DFT results

crystal, symmetry, case, method, remark, electron band mass [mₑ], lab value
monoclinic Ca₃Ga₂N₄, C2/c, -, PBE, -, 0.24, -
α-GaPO₄, P3₁21, -1% biaxial strain in the (0001) plane, PBE, -, 0.51, -
half-Heusler TaFeSb, F-43m, -, r2SCAN, -, 0.35, -
monoclinic LiBiZr₂O₆, C2/m, -, LDA, doubtful, 0.74, -
tetragonal Ba₂TiSnO₆, P4/mmm, -1.2% uniaxial strain along [001], PBE, doubtful, 0.71, -
quartz (SiO₂), P3₂21, -1% biaxial strain in the (0001) plane, r2SCAN, -, 0.49, "SiO2 (amorphous): electron mass = 0.5 m_e (film, tunnelling effective mass, thermally grown thin oxide, Fowler-Nordheim tunnelling)"
rhombohedral Ge₇Si₃, R3m, -, PBE, doubtful, 0.13, -
tetragonal Pb₂ZrSnO₆, P4/mmm, at 8 GPa, PBEsol, -, 0.27, -
hexagonal In₂GaAlO₆, P6̄m2, -, PBEsol, -, 0.23, -
trigonal H₂Sb₂TiO₆, P3̄m1, on the lattice of H2Sb2ZrO6, PBE, -, 0.57, -
rhombohedral Ba₄PdO₆, R3̄c, -, LAK, doubtful, 2.50, -
Sc2InN3, P-3m1, +2% biaxial strain in the (10-10) plane, LDA, doubtful, 0.50, -
t-Se, -, "-2.25% uniaxial strain along [11-20], other dimensions held", GLLB-SC, -, 0.21, -
zinc-blende GeC, -, +1% biaxial strain in the (001) plane, GFN1-xTB (tight binding), -, 0.34, -
monoclinic Bi₄S₃Te₃, Cm, "+2.4% biaxial strain in the (100) plane, other dimensions held", LDA, -, 0.32, -
Ga3AlPAs3, Cm, +1.6% biaxial strain in the (010) plane, GLLB-SC, -, 0.09, -
ilmenite-type LiNbO3, R-3, -, revPBE, doubtful, 2.54, -
orthorhombic CaPbZr₂O₆, Pmm2, -, WC, doubtful, 0.90, -
HfZr3O8, I-42m, +1.5% biaxial strain in the (110) plane, PBEsol, -, 0.82, -
orthorhombic LiSi₂N₃, Cmc2₁, -, revPBE, -, 0.60, -
wurtzite SiC, -, -0.75% biaxial strain in the (0001) plane, r2SCAN, -, 0.35, "unstrained SiC (α, P63mc): electron mass = 0.6 m_e (averaged effective mass)"
orthorhombic AgBF₄, Cmcm, on the lattice of NaBF4, PBE, -, 0.61, -
Ca2Sc2O5, Ima2, -, PBE, -, 0.61, -
trigonal In₃ScN₄, P3m1, on the lattice of In3AlN4, LAK, -, 0.18, -
Ca2Br3Cl, Pm, +2.4% uniaxial strain along [001], PBEsol, -, 0.72, -
monoclinic NaMgAlS₃, C2/c, -, r2SCAN, doubtful, 0.29, -
monoclinic Ga₂AlPAs₂, Cm, -2% biaxial strain in the (001) plane, PBEsol, -, 0.35, -
tetragonal CsLiSnN₂, P4̄m2, +1% biaxial strain in the (001) plane, PBEsol, -, 0.20, -
monoclinic HfSn₂SiO₈, C2/m, -, SCAN, -, 0.31, -
SiGe3C4, P-43m, "+2% uniaxial strain along [001], other dimensions held", r²SCAN+D3(BJ), -, 0.37, -
monoclinic LaScBr₄Cl₂, Pm, +1.5% uniaxial strain along [001], PW91, -, 1.88, -
B4 MgO, -, -, PBE, -, 0.32, -